Simulation summary

## triclinic C19H12O2S in P-1
r2SCAN+rVV10 results
conduction-band effective mass: 7.90 m_e

## La6SbSe2S3 in C2/m
r2SCAN+rVV10 results
average atomic basin volume of lanthanum from Bader analysis: 23.3 Å³
average atomic basin volume of antimony from Bader analysis: 40.2 Å³
average atomic basin volume of selenium from Bader analysis: 33.6 Å³
average atomic basin volume of sulfur from Bader analysis: 28.6 Å³

## CaAlAsO in P63mc
r2SCAN results
Pugh's ductility index (B/G): 1.61
longitudinal sound velocity: 6.19 km/s
shear-wave speed cs: 3.61 km/s
average sound velocity: 4.01 km/s
characteristic Debye temperature Θ: 451 K
minimum lattice contribution to the thermal conductivity: 1.1 W m⁻¹ K⁻¹

## hexagonal SrPdPt3B in P6/mmm
r2SCAN results
heat of formation: -0.71 eV/atom

## wurtzite magnesium selenide in P6_3mc
r2SCAN+rVV10 results
C11: 75.3 GPa
C12: 42.8 GPa
C13: 36.2 GPa
C33: 77.0 GPa
C44: 15.4 GPa

## LiSnS2 in R-3m
r2SCAN results
max. NQR freq. (S): 1.28 MHz

## monoclinic PbV6O11 in Cc
r2SCAN+U results
6s-projected electron count per Pb site in the occupied bands: 1.9
occupied Pb 6s band centre relative to the VBM: -7.23 eV
6p-projected electron count per Pb site in the occupied bands: 0.9
occupied Pb 6p band centre relative to the VBM: -5.03 eV
3d-projected electron count per V site in the occupied bands: 3.1
occupied V 3d band centre relative to the VBM: -3.08 eV

## orthorhombic LaCu5In7 in Imm2
r2SCAN results
ε2^inter(0.5 eV): 78
ε2^inter(0.75 eV): 41
ε2^inter(1 eV): 37
ε2^inter(1.25 eV): 46
ε2^inter(1.5 eV): 49
ε2^inter(2 eV): 28

## monoclinic Na2TlOsBr8 in P2/m
r2SCAN+rVV10 results
Neel temperature: 25 K
magnetic transition temperature from mean-field theory (MFT): 36 K
Curie-Weiss temperature θCW: -36 K
magnon band width: 18 meV
maximum magnon velocity: 13 km/s
lowest magnon velocity: 9.5 km/s

## orthorhombic Sc3BC3 in Cmcm
r2SCAN results
average Bader charge of Sc: 1.76 e
average Bader charge of B: 1.69 e
average Bader charge of C: -2.32 e

## monoclinic CeAg2Sc2S6 in C2/m
r2SCAN with spin–orbit coupling results
valence-band spin-splitting energy: 0.00 meV
valence-band spin-splitting constant: 0.00 eV Å
conduction-band spin splitting: 0.00 meV
spin-splitting coefficient α for conduction electrons: 0.00 eV Å

## triclinic Ti2Ta4W in P-1
r2SCAN results
ε′(633 nm): -3.8
ε″(633 nm): 15

## Er2Pt in Pnma
r2SCAN results
ε′(633 nm): 2.9
ε″(633 nm): 18

## triclinic C30H10Eu4O26 in P-1
r2SCAN+rVV10 results
average volume per atom: 10.7 Å³ per atom

## orthorhombic CsSiH5 in Imma
r2SCAN results
conduction-band effective mass: 0.46 m_e

## hexagonal Ba4Sr5 in P6_3/mcm
r2SCAN results
average volume per atom: 60.8 Å³ per atom

## La6RuIr2Br3 in C2/m
r2SCAN+rVV10 results
volume-normalised absorption cross-section of a small spherical particle in water over 400–700 nm: 12 μm²/μm³
volume-normalised absorption cross-section of a small spherical particle in water over 700–1350 nm: 8.3 μm²/μm³

## cubic diyttrium tricarbonate (Y2(CO3)3) in I2_13
r2SCAN results
compression modulus: 69 GPa

## triclinic C11H10N4O3 in P-1
r2SCAN+rVV10 results
linear pressure coefficient of Eg: -31.2 meV/GPa
theoretical dE_g/d ln V: 0.46 eV
theoretical dE_g^dir/d ln V: 0.30 eV
bulk modulus: 14.6 GPa

## Fe6CoSi in P4/mmm
r2SCAN results
volume-normalised absorption cross-section of a small spherical particle in water over 400–700 nm: 15 μm²/μm³
volume-normalised absorption cross-section of a small spherical particle in water over 700–1350 nm: 4.8 μm²/μm³

## rhombohedral V4Cr in R-3m
r2SCAN results
μ_0M_s: 0.26 T
spin polarization at the Fermi level: -8 %

## TaFeGe in P-62m
r2SCAN results
average volume per atom: 14.4 Å³ per atom

## orthorhombic RhCuZn6 in Pmm2
r2SCAN results
NN Cu–Zn separation: 2.58 angstrom
Zn–Zn nearest-neighbor distance: 2.60 angstrom
NN Rh–Zn separation: 2.62 angstrom

## Ca2MgIr3Ge4 in P-4m2
r2SCAN results
heat of formation: -0.59 eV/atom